First-principles data

DFT-PBEsol predicts that a neutral Co-on-Y antisite in CoYBN (P4/nmm, no. 129) (32 atoms per supercell) (remark: doubtful: this method may have relaxed the cell to another structure than the given one) has a density of states within about 0.4 eV of the Fermi energy of 0.482 states/eV per atom, a spin polarization near EF of -9.01 %, a net spin magnetic moment per cell of 2.005 Bohr magnetons and a largest atomic spin magnetic moment of 2.000 Bohr magnetons.

hybrid DFT (HSE06) gives Zr substituting for Sr in SrRuO3 (I4/mcm) (1 in 8) a density of states within about 0.4 eV of the Fermi energy of 0.087 states/eV per atom, a spin polarization near EF of -99.95 %, a net spin magnetic moment per cell of 14 Bohr magnetons and a largest atomic spin magnetic moment of 1.145 Bohr magnetons.

DFT (r2SCAN) gives Ni on the Al site in AlGa₄Zn₃Ca₂ (P4̄m2, no. 115) (1 out of 4) a length of lattice vector a of 4.105 angstrom, a c lattice constant of 11.09 angstrom, a mean dopant–neighbour distance over the 8 closest atoms of 2.648 angstrom and a relative change in volume per atom of -0.895 %.

DFT-PBEsol gives the (10-10) surface of VAl5 (P6322) (4.2 Å film) a magnetic moment per atom of 0.35 μB per atom.

hybrid DFT (HSE06) predicts that Cs on the K site in a sheet of OsKOCl₄ (1 out of 4) has a density of states within about 0.4 eV of the Fermi energy of 0.041 states/eV per atom, a spin polarization near EF of -77.22 % and a largest atomic spin magnetic moment of 1.279 Bohr magnetons.

DFT-PBEsol predicts that a (100) slab of NiPdP (P4/nmm, no. 129) (3.6 Å slab) has a density of states within about 0.2 eV of the Fermi energy of 0.618 states/eV per atom.

hybrid DFT (HSE06) predicts that a (101̄0) slab of AlCo₄W (P3̄m1, no. 164) (12.0 Å slab) (remark: doubtful: it includes the strain energy of another functional's geometry) has a surface energy per unit area of 1.88 J/m².

PET-OMat-S (machine-learned potential) predicts that a neutral Ta-on-Nb antisite in NbTaC (P3m1, no. 156) (27-site supercell, all Δμ = 0 relative to the elemental phases) has a defect formation energy of -0.19 eV.

PET-OMat-S (machine-learned potential) gives a neutral vacant Sb site (site 2 of 4) in AlIn₂PSb₂ (P3m1, no. 156) (48-site supercell, all Δμ = 0 relative to the elemental phases) a defect formation energy of 1.55 eV.

rVV10 predicts that a sheet of Ag2BrCl3 (Pm) (5 layers) has a calculated band-gap energy of 0.00 eV.

hybrid DFT (HSE06) gives a (010) slab of CoAuNa₂O₄ (Amm2, no. 38) (3.6 Å slab) (remark: not the ground state) a calculated band-gap energy of 3.66 eV.

DFT (r2SCAN) gives a (010) film of Ir₂CaB₂ (~9 Å thick, outermost Ca replaced by Mg) a work function of 5.03 eV.

DFT-PBEsol gives a neutral vacant Al site (4-fold site) in ordered Mg₀.₅Zn₀.₅Al₂O₄ (R3m, no. 160) (56 atoms per supercell) (remark: doubtful: the moment doesn't fit the electron count, so bands are partly filled on this k-mesh) a net spin magnetic moment per cell of 2.409 Bohr magnetons and a largest atomic spin magnetic moment of 0.170 Bohr magnetons.

Experiment gives ScYO3 (amorphous) a band gap of 6.0 eV (film). DD-RSH-CAM gives ScYO₃ (Pnma, no. 62) a calculated widest DOS gap near the Fermi level EF of 7.872 eV and a calculated electronic gap between occupied and empty levels of 7.872 eV.

HISS predicts that a neutral vacant B site (site 2 of 2) in InB₄Sb₅ (Cm, no. 8) (30 atoms per supercell) has a density of states within about 0.4 eV of the Fermi energy of 0.168 states/eV per atom.

DFT (r2SCAN) predicts that Sb on the Al site in θ-CuAl₂ (I4/mcm, no. 140) (3.12% Sb doping) has a length of lattice vector a of 6.006 angstrom, a c lattice constant of 4.860 angstrom, a mean dopant–neighbour distance over the 15 closest atoms of 3.002 angstrom and a relative change in volume per atom of 1.465 %.

MS2 gives Pt₂Nb₃TiTa₂ (C2, no. 5) a density of states within about 0.4 eV of the Fermi energy of 0.830 states/eV per atom.

AM05 predicts that a (100) slab of ordered Mg₀.₄Cd₀.₂Zn₀.₄Te (I4̄m2, no. 119) (8.9 Å slab) has an electron affinity of 3.28 eV.

DFT (r2SCAN) gives a (010) slab of GaCu₂Y₂ (C2/c, no. 15) (5.4 Å slab) a surface energy per unit area of 1.32 J/m².

DFT-PBEsol predicts that Cs2InBr2Cl3 (Fmm2) has an average volume per atom of 37.2 Å^3/atom.

DFT (r2SCAN) gives a (010) slab of ordered AlP₀.₆As₀.₄ (Cm, no. 8) (7.8 Å slab) an electron affinity of 4.21 eV.

DFT (r2SCAN) predicts that CaAu2GaAl (I-4m2) has a length of lattice vector a of 4.172 angstrom, a c lattice constant of 11.64 angstrom, a ρ_calc of 8.697 g/cm^3, a ⟨dNN⟩ of 2.722 angstrom and a shortest interatomic distance of 2.589 angstrom.

hybrid DFT (HSE06) gives a neutral Ga-on-Bi antisite in GaBiO₃ (Pnma, no. 62) (40-site supercell, all Δμ = 0 relative to the elemental phases) (remark: doubtful: it includes the strain energy of another functional's geometry) a defect formation energy of -0.92 eV.

hybrid DFT (HSE06) predicts that Al on the Ge site (site 2 of 2) in ordered GeSb₂S₁.₅Te₂.₅ (Cm, no. 8) (1 out of 6) (remark: doubtful: the moment doesn't fit the electron count, so bands are partly filled on this k-mesh) has a calculated electronic gap between occupied and empty levels of 0.000 eV, a net spin magnetic moment per cell of 0.500 Bohr magnetons and a largest atomic spin magnetic moment of 0.178 Bohr magnetons.